Calculations on W-for-Al substitution at the Σ9 (221)[1-10] STGB of CsCl-type NiAl (solute at the Al site with the most free volume, 1 atom per 0.74 nm²) with DFT-r2SCAN (remark: not checked against measurements) yield a segregation energy from a substitutional site in bulk NiAl (negative if bound) of -0.28 eV. With DFT-r2SCAN, we obtain for Co substituting for Al at the NiAl(110)/Ta-terminated WC-type TaN(0001) coincidence interface (substituting on the most open Al site, one solute atom per 1.51 nm², matched at 13:20 surface cells, rotated by 16.1°, TaN strained by 1.5% and -0.6%) (remark: not checked against measurements; an idealized interface, with no sites tried inside the TaN) a segregation energy from a substitutional site in bulk NiAl (negative if bound) of -0.42 eV.